Calculated properties

Al7P6As [R3m] was studied in r²SCAN, where its hole mass (harmonic mean over directions) equals 0.426 m_e.

Within rVV10, InAlTe2 [Cm] is found to have a hole mass (harmonic mean over directions) of 0.397 m_e, a shear modulus (Hill average) of 11.09 GPa, a Young's modulus (Hill average) of 28.29 GPa and a Poisson's ratio (Hill average) of 0.276.

ScGaAl3N5 [Imm2] was studied in TASK, where its hole mass (harmonic mean over directions) equals 1.035 m_e.

Within r²SCAN, BeMgSe2 [P-4m2] is found to have a hole mass (harmonic mean over directions) of 0.499 m_e.